Calculations on a sheet of HfZrTa2Se8 (space group C2/m) (1 layer) with MACE-MPA-0 (machine-learned potential) (remark: doubtful: it includes the strain energy of another functional's geometry) yield a ΔE_f of -1.0 eV per atom.
With PBEsol, we obtain for GaNiGd (space group P-62m) a ΔE_f of -0.6 eV per atom.